When GeSeS (I212121) (wavelength: 980, thickness: 1500, diameter: 30, bias: 3, gap: HSE06, bands: hse06) is calculated with AMSET (on HSE06's bands), the mobility of electrons in the photodiode is 46.0 cm²/(V s) and the mobility of holes in the photodiode is 27.6 cm²/(V s).
When B$_2$BaO$_6$Zn$_2$ (#19) (wavelength: 193, thickness: 1000, diameter: 30, bias: 2, gap: HSE06, bands: semilocal) is calculated with AMSET (on r²SCAN's bands), the mobility of electrons in the photodiode is 15.6 cm²/(V s) and the mobility of holes in the photodiode is 0.1 cm²/(V s).
When GeO$_2$ (#43) (wavelength: 160, thickness: 2000, diameter: 50, bias: 3, gap: HSE06, bands: semilocal) is calculated with AMSET (on r²SCAN's bands), the mobility of electrons in the photodiode is 56.6 cm²/(V s) and the mobility of holes in the photodiode is 1.2 cm²/(V s).
We ran AMSET (on r²SCAN's bands) on GeO$_4$Si (#152) (wavelength: 193, thickness: 2000, diameter: 80, bias: 5, gap: HSE06, bands: semilocal) and found that its mobility of electrons in the photodiode is 76.3 cm²/(V s) and its mobility of holes in the photodiode is 2.8 cm²/(V s).
When GeK$_2$MgTe$_4$ (#121) is calculated with AMSET (on HSE06's bands), the mobility of electrons in the photodiode is 48.2 cm²/(V s) and the mobility of holes in the photodiode is 13.0 cm²/(V s).
When HgMg$_2$Te$_3$ (#9) (wavelength: 355, thickness: 2000, diameter: 80, bias: 5, gap: HSE06, bands: semilocal, electron mobility: 380) is calculated with a device simulation on DFT inputs (remark: with an input set by hand), the mobility of electrons in the photodiode is 380.0 cm²/(V s).
When Ba$_2$MgO$_6$Te (#225) is calculated with AMSET (on r²SCAN's bands), the mobility of electrons in the photodiode is 65.8 cm²/(V s) and the mobility of holes in the photodiode is 4.8 cm²/(V s).
We ran AMSET (on r²SCAN's bands) on MgZn4Te5 (I-4) (wavelength: 213, thickness: 1200, diameter: 40, bias: 3, gap: HSE06, bands: semilocal) and found that its mobility of electrons in the photodiode is 473.4 cm²/(V s) and its mobility of holes in the photodiode is 58.7 cm²/(V s).
We ran AMSET (on r²SCAN's bands) on Ca$_5$O$_6$Sr (#12) and found that its mobility of electrons in the photodiode is 54.1 cm²/(V s) and its mobility of holes in the photodiode is 10.0 cm²/(V s).
We ran AMSET (on r²SCAN's bands) on LiO$_8$ScW$_2$ (#15) and found that its mobility of electrons in the photodiode is 7.3 cm²/(V s) and its mobility of holes in the photodiode is 6.1 cm²/(V s).
We ran AMSET (on r²SCAN's bands) on SSeZr (#11) (wavelength: 780, thickness: 2000, diameter: 20, bias: 3, gap: HSE06, bands: semilocal) and found that its mobility of electrons in the photodiode is 28.7 cm²/(V s) and its mobility of holes in the photodiode is 22.7 cm²/(V s).
When Br$_5$Ca$_4$Sb (#12) is calculated with AMSET (on r²SCAN's bands), the mobility of electrons in the photodiode is 18.2 cm²/(V s) and the mobility of holes in the photodiode is 9.3 cm²/(V s).
We ran AMSET (on HSE06's bands) on RbAuS (Cmcm) and found that its mobility of electrons in the photodiode is 17.0 cm²/(V s) and its mobility of holes in the photodiode is 5.3 cm²/(V s).
We ran a device simulation on DFT inputs on defect chalcopyrite HgIn$_2$Te$_4$ (#82) (wavelength: 670, thickness: 2500, diameter: 30, bias: 5, gap: HSE06, bands: semilocal, electron mobility: 350, hole mobility: 50, permittivity: 12.3, shift: 0.4) (remark: with an input set by hand) and found that its mobility of electrons in the photodiode is 350.0 cm²/(V s) and its mobility of holes in the photodiode is 50.0 cm²/(V s).